Calculated properties

Compound & Symmetry & Case & Functional & Remark & Result \\
\hline
Na3VMn6Ga2As8 & P-3m1 & double counting: fixed, bands: r2scan, kelvin: 600 & r2SCAN+DMFT at 600 K with a fixed double counting, paramagnetic, with an assumed rate for phonons & - & electrical resistivity at 600 K from dynamical mean-field theory 795 uOhm cm; DMFT thermopower in the paramagnetic state at 600 K 18 uV/K \\
orthorhombic Co7ZnB4 & Pmm2 & - & r2SCAN+DMFT at 600 K with a fixed double counting, paramagnetic, with an assumed rate for phonons & - & electrical resistivity at 600 K from dynamical mean-field theory 131 uOhm cm \\
tetragonal NaLaCo4P4 & P4/mmm & - & r2SCAN+DMFT at 600 K with a fixed double counting, paramagnetic, with an assumed rate for phonons & with mostly assumed scattering & electrical resistivity at 600 K from dynamical mean-field theory 57 uOhm cm; Seebeck coefficient S at T = 600 K from dynamical mean-field theory -4 uV/K \\
tetragonal Mg2Fe3GeSi2N8 & P-4 & double counting: fixed, bands: r2scan, kelvin: 600 & r2SCAN+DMFT at 600 K with a fixed double counting, paramagnetic, with an assumed rate for phonons & - & electrical resistivity at 600 K from dynamical mean-field theory 6860 uOhm cm \\